First-principles data

At the DFT (PBEsol) level, tetragonal MoRhCu2 (P4/mmm) shows a calculated electronic band gap of 0.00 eV.
According to r2SCAN meta-GGA, rhombohedral Cd4SSe2Te (R3m) (+1% biaxial strain in the (10-10) plane) has a strain-induced change in total energy of 1.295 meV/atom and a ⟨σ_∥⟩ (tension positive) of 0.701 GPa.
At the optB86b-vdW level, Ba2YZrO6 (C2/m) (-2.4% biaxial strain in the (001) plane) shows a calculated electronic band gap of 0.00 eV.
At the DFT (PBEsol) level, rhombohedral HgIn4As4Se (R3m) (on the lattice of HgIn4As4S) (remark: without LO-TO splitting) shows a highest optical phonon frequency at Γ of 226 cm^-1.
At the HSE06 hybrid DFT level, tetragonal Ru2CoAl3 (P4/mmm) shows an average volume per atom of 12.5 Å3/atom.
According to r2SCAN+SOC, trigonal Cd3Hg2Zn3S8 (P3m1) (at 3 GPa) has a calculated minimum direct energy gap of 1.052 eV.
At the HSE06+D3(BJ) level, CdI2-type SiS2 (P-3m1) (at 3 GPa) shows a calculated electronic band gap of 2.12 eV.
According to DFT-LDA, tetragonal Mo2NbSi2 (P4/mbm) has an average volume per atom of 14.4 Å3/atom.